Simulation summary

* two-layer pseudowollastonite (CaSiO3) (C2/c): r2SCAN+rVV10 total magnetic moment per atom 0.00 μ_B/atom